Computed values

Task: estimate the DFT (LDA) result for a (101) slab of Au3Zr2Mg [P4/mmm] (11.9 Å thick layer).
Answer: vacuum work function 3.90 eV

Q: What does DFT-r2SCAN give for a neutral Mg interstitial in MgZnGe3O8 [Cm] (26-atom cell) (remark: doubtful: a reported test of magnetic order or of stability may not show what is said of it)?
A: The maximum displacement of a host atom from its unrelaxed position is 1.839 Å.

Task: estimate the r²SCAN+SOC result for a Ge_Si center in PtBa2Si [Amm2] (1 out of 8).
Answer: electronic density of states near the Fermi level (within about 0.4 eV) 0.576 states/eV per atom

Task: estimate the r²SCAN+SOC result for an Ag_V center in C15 V2Ta (1 out of 16).
Answer: substitution energy E_sub 0.83 eV